Calculated properties

- rhombohedral IGZO (ZnInGaO$_{4}$) (space group R3m), vanadium replacing In, modeled as ordered, net charge +2 per defect, ignoring phonon scattering by free carriers, mean over all directions: r2SCAN + T-matrix and Boltzmann transport (remark: this method missed its lab check on dopants that give free carriers; the defect's scattering is probably a little low; the change in the bonds probably reaches beyond the atoms calculated; the real, disordered material conducts heat much less well) defect concentration giving Δκ$_{L}$/κ$_{L}$,0 = −50% at 300 K 4.8e+20 cm^-3
- reaction ZrCpCl3* → ZrCpCl2* + Cl* on Si-terminated ZrSi2(021) (axes c < a < b): harmonic transition-state theory on r2SCAN+rVV10//rev-vdW-DF2 (remark: the same calculation in rev-vdW-DF2 missed its lab check on barriers; the barrier may be too low, as DFT didn't follow the whole path) log10 of the forward rate coefficient in s⁻¹ at 200 °C 11.5, log10 of the forward rate coefficient in s⁻¹ at 300 °C 11.7, log10 of the forward rate coefficient in s⁻¹ at 400 °C 11.9, base-10 logarithm of the per-site reverse rate constant in s⁻¹ at 300 °C and unit coverages 2.2, log10 of the reaction probability per incident gas molecule at 300 °C 0.0
- Cl-covered W(110) (5.3 Cl atoms per nm² on the terrace), etch step *WOCl3 + *Cl → WOCl4(g) (the W is an adatom, and takes Cl from the terrace), A = 1.13 nm² per surface cell: RPBE//r2SCAN+rVV10 (remark: not checked against measurements) E$_{a}$,rev (from the adsorbed products) 0.06 eV
- baddeleyite-type hafnium(IV) oxide, Nb–Si defect pair (NbHf–SiHf), spin-polarized, total moment 2 μB at charge state -1 and 1 μB at charge state -2, not the lowest-energy structure but a metastable one at charge state -2: DD-r2SCAN charge-state transition level (-1/-2) referenced to the VBM 6.05 eV, charge-state transition level (-1/-2) under the CBM 0.53 eV
- β-trisilicon tetranitride (space group P6$_{3}$/m), Mg–P defect pair (MgSi–PSi), lowest formation energy configuration for each q: DD-r2SCAN (remark: not checked against measurements) charge-state transition level (0/-1) referenced to the VBM 1.49 eV, pressure coefficient of the (0/-1) transition level relative to the valence band maximum -1 meV/GPa, pressure coefficient of the depth of the (0/-1) charge transition level below the conduction band edge 15 meV/GPa
- adlayer of PtCp on Pt(111), lateral cell area: 1.69 nm²: rev-vdW-DF2 (remark: not checked against measurements) average formation energy per adsorbate at a coverage of 5.3 nm⁻², relative to bulk Pt and gas-phase CH$_{4}$ and H$_{2}$ 5.95 eV
- wurtzite gallium mononitride, Sc–F defect pair ($\mathrm{Sc_{Ga}}$–$\mathrm{F_{i}}$), charge -1, atom: F with 1 Sc at 1.97 Å, 2 Ga at 2.01 Å and 6 N at 2.32 to 2.47 Å, part of the defect: r2SCAN ΔSCF (remark: such values missed their lab check, which had only other elements) F 1s XPS chemical shift vs. F on the N site (q = +2) -3.35 eV, initial-state term of ΔE$_{B}$(F 1s) (reference: F on the N site, defect charge +2) -3.96 eV, core-hole screening contribution to the F 1s binding-energy shift with respect to substitutional F_N with charge +2 0.61 eV
- indium zinc oxide (amorphous, 1 In per 2 Zn), O atom (bonded to 1 In and 3 Zn; 2.73 Å from the defect) at an O vacancy (charge 0; the missing O was bonded to 1 In and 3 Zn; nearest metals Zn at 1.6 Å, In at 1.6 Å, Zn at 2.2 Å, Zn at 2.8 Å and In at 3.3 Å): r2SCAN (remark: such values missed their lab check; a learned potential made the glass; it may ionize in a larger cell) electric quadrupole coupling constant C_Q of the O-17 nucleus -3.48 MHz, electric-field-gradient (EFG) asymmetry η 0.86
- galena (lead monosulfide) (space group Fm$\bar{3}$m), interstitial O ($\mathrm{O_{i}}$), optimal growth conditions for doping, O at -2.12 eV on a chemical-potential scale where the pure element is 0: r2SCAN+rVV10 with HSE06 band edges (remark: a lower state may be missing; not checked against measurements) defect formation energy at the valence band maximum (q = 0) 1.75 eV, defect formation energy at the valence band maximum (q = -2) 2.22 eV, formation energy (E$_{F}$ = E$_{g}$/2) 1.42 eV
- amorphous Ga-Zn oxide (Ga:Zn = 1:1), Ga atom (bonded to 4 O; 3.87 Å from the defect) at interstitial H (charge -1; as a hydroxyl; nearest metals Zn at 2.6 Å, Ga at 2.6 Å, Zn at 2.7 Å, Zn at 2.8 Å and Ga at 2.9 Å): HSE06 on r2SCAN geometries (remark: such values missed their lab check; a learned potential made the glass; metals trap two of the electrons) ⁷¹Ga quadrupolar coupling constant C_Q 25.4 MHz
- the reaction Rh(C2H4)2(acac)(g) + 7/2 N2H4(g) → Rh(s) + 7 HCN(g) + 2 CO(g) + 11 H2(g), acac: acetylacetonate: ωB97M(2) with measured sublimation enthalpies (remark: the same calculation in ωB97M-V missed its lab check) ΔH(298 K) of reaction 6.92 eV
- gas-phase Cu(dmap)2 + CH$_{3}$ ⟶ Cu(CH$_{3}$N(CH$_{3}$)CH$_{2}$C(CH$_{3}$)O)(dmap) + CH$_{4}$, dmap: 1-dimethylamino-2-propoxide: PW6B95-D3(BJ)//ωB97X-D3(BJ) (remark: the same calculation in ωB97M-V missed its lab check on transition metals' reaction enthalpies) H(products) − H(reactants) at 298 K -165.0 kJ mol⁻¹
- orthorhombic molybdenum hemicarbide (Mo$_{2}$C) (space group Pbcn), interstitial Cl ($\mathrm{Cl_{i}}$), in equilibrium with HCl and H$_{2}$ at 1 bar each, compound phases excluded: r2SCAN+rVV10 on rescaled r2SCAN geometries (remark: not checked against measurements; the lowest interstitial has a host atom off its site, which may take a high barrier to reach; in the undisturbed crystal it would dissolve less, bind to vacancies more strongly and perhaps move faster) log10 of the equilibrium concentration of dissolved Cl in atoms per host atom at 100 °C -82.6, log10 of the equilibrium concentration of dissolved Cl in atoms per host atom at 400 °C -48.2, log10 of the equilibrium concentration of dissolved Cl in atoms per host atom at 800 °C -32.2
- a single Al adatom on Mo(110) under 1.5% of biaxial tension: transition-state theory on r2SCAN+rVV10 (remark: not checked against measurements) hopping rate per path in the easiest direction at 25 °C 15000 s⁻¹, hopping rate per path in the easiest direction at 100 °C 760000 s⁻¹, hopping rate per path in the easiest direction at 250 °C 6.5e+07 s⁻¹, hopping rate per path in the easiest direction at 400 °C 7.7e+08 s⁻¹
- amorphous SiO$_{2}$ with 4.1 OH/nm², band of the C-C stretch of CH2 bonded to C and Si (mixed with the C-C stretch of CH3 bonded to C; rock of CH3 bonded to C; one mode per cell) at the reacting site after the step O-H* + O-Si(nPr)Cl2* → (O)2Si(nPr)Cl* + HCl (earlier: Si(nPr)Cl3 binds at O-H and loses Cl as HCl), A$_{cell}$ = 1.5 nm²: r2SCAN+rVV10 (remark: not checked against measurements; one small patch, and a learned potential made the glass; the product may have lower forms) surface-normal component of the infrared intensity per cell 1.0 km/mol
- gaseous SiHClBr, name: bromochlorosilyl radical: binary-encounter-Bethe (BEB) theory on G0W0 levels//ωB97X-D3(BJ) (remark: not checked against measurements) Maxwellian EII rate coefficient at kT_e = 2 eV 3.4e-16 m³/s, Maxwellian EII rate coefficient at kT_e = 3 eV 2.8e-15 m³/s, Maxwellian EII rate coefficient at kT_e = 5 eV 1.8e-14 m³/s, Maxwellian EII rate coefficient at kT_e = 10 eV 8.8e-14 m³/s
- alpha-Al2O3 (space group R-3c), C on Al's site next to La on Al's site, charge -1, C1 symmetry, local vibrational mode: the 2nd highest of 2, an asymmetric O-C-O stretch: RPBE at r2SCAN's lattice (remark: its lab check passed, but had no case like this) harm. freq. 1004 cm-1
- amorphous phase of GeSe$_{2}$, one NH3 molecule, energetically preferred site in one glass model, centered 2.51 Å from the nearest atom of the unperturbed network, closest approach N–Se at 2.71 Å: rev-vdW-DF2 on r2SCAN+rVV10 geometries (remark: not checked against measurements; a learned potential made the glass; counted from a lower form of the glass) E(host + dissolved gas) − E(host) − E(free gas) -0.64 eV
- MgZn3Se4 (space group P-43m), Re on Mg's site, an ordered alloy: r2SCAN with HSE06 band edges (remark: spin-orbit coupling matters here, and is left out; less sure for a partly filled d or f shell; the host's gap may be too narrow) charge-state transition level (+2/+1) referenced to the VBM 0.79 eV, charge-state transition level (+2/+1) under the CBM 1.85 eV, charge-state transition level (+1/0) referenced to the VBM 1.86 eV, charge-state transition level (+1/0) under the CBM 0.78 eV
- adsorbed CHCCCHCHO on Ir(100): rev-vdW-DF2 (remark: this method missed its lab check) formation energy E$_{f}$ with respect to gaseous CH$_{4}$, H$_{2}$O and H$_{2}$ 5.07 eV
- an extra Ir atom in hydrogenated amorphous silicon carbonitride (SiCN:H) with 21% H, mean over cells' lowest sites: r2SCAN+rVV10 on r2SCAN geometries (remark: not checked against measurements; the glass is a bond-switching model; the guest binds to a flaw of the glass in some cells; a charge between them is left out, as it didn't stay on the guest) charge-state transition level (+1/-1) referenced to the VBM 1.63 eV
- H/Si$_{0.5}$Ge$_{0.5}$(100)-(2×1) with two H per dimer, one on each atom, C atom (in C2H6In; bonded to 3 H and In; one of 2 alike) of the adsorbed product of the step Si-H* + InMe3 → Si-InMe2* + CH4, 0.82 nm⁻² coverage: HSE06 ΔSCF on r2SCAN+rVV10 geometries (remark: not checked against measurements; one random arrangement of the alloy; the product may have lower forms) shift in carbon 1s binding energy from that of carbon bonded to 3 H and In in trimethylindium vapour -1.22 eV
- initially bare Ru(10-10), after adsorbing 2.2 I per nm², removal of one surface atom as Ru(g), 0.92 nm² cell: RPBE//r2SCAN+rVV10 (remark: not checked against measurements; an upper bound; its electronic state is in doubt; r2SCAN+rVV10's magnetism here may be an artefact) ΔE$_{removal}$ at the most favorable site found, with any ligands drawn from the surface 7.06 eV
- wurtzite-type ZnO with cobalt substituted on 25% of the cation sites, zero stress, one Zn$_{36}$Co$_{12}$O$_{48}$ special quasirandom structure (SQS): HSE06 (remark: not checked against measurements; an electronic state is unsure) longitudinal bulk acoustic wave velocity along the c axis, open circuit 6.44 km/s